Simulation summary

cobalt [P6$_3$/mmc, No. 194], free-standing (10-10) slab, 1.7 nm thick,, 16 atomic layers, Co termination top and bottom, bulk-truncated d$_{12}$ = 0.71 Å / DFT-PBEsol / relaxed d_1,2 (top layer = 1) 0.617 Å / relaxed d_2,3 (top layer = 1) 1.433 Å / relaxed d_3,4 (top layer = 1) 0.698 Å
titanium disilicide [Cmcm, No. 63], free-standing (001) slab, 0.71 nm thick,, 4-layer slab / DFT (r2SCAN) / relaxed d_1,2 (top layer = 1) 1.752 Å / relaxed d_2,3 (top layer = 1) 1.841 Å / relaxed d_3,4 (top layer = 1) 1.752 Å
hafnium disilicide [Cmcm, No. 63], free-standing (010) slab, 0.97 nm thick,, 6 atomic planes, both surfaces ending in Si 2.10 Å above the adjacent Hf plane as cut / DFT (r2SCAN) / relaxed d_1,2 (top layer = 1) 2.189 Å / relaxed d_2,3 (top layer = 1) 0.692 Å / relaxed d_3,4 (top layer = 1) 1.604 Å
NbAs [I41md], free-standing 0.68 nm thick (112) film, 6 atomic layers, unlike faces with the top one Nb-terminated, with 3.2 N atoms/nm² adsorbed in an ordered layer on the top face / DFT (r2SCAN) (remark: magnetic here, unlike the bulk, perhaps spuriously) / relaxed d_1,2 (top layer = 1) 0.390 Å / relaxed d_2,3 (top layer = 1) 1.976 Å / relaxed d_3,4 (top layer = 1) 0.320 Å